Boltzmann equation in r²SCAN run on PtSiS in Pca21, temperature: 300 finished: lattice thermal conductivity (κxx + κyy + κzz)/3 at 300 K in r2SCAN = 34.7 W m⁻¹ K⁻¹, lattice thermal conductivity along the least conductive direction at 300 K (BTE, r2SCAN) = 26.24 W m⁻¹ K⁻¹, ratio of largest to smallest principal lattice thermal conductivity at 300 K from the phonon Boltzmann equation at the r²SCAN level = 1.54, mean phonon Γ/ω at 300 K (r2SCAN BTE) = 0.2 %, relative coherence contribution to the lattice thermal conductivity at 300 K (BTE, r2SCAN) = 0.0 %
r²SCAN run on nitrate of potash-III finished: high-frequency dielectric constant ε∞ (r2SCAN) = 2.14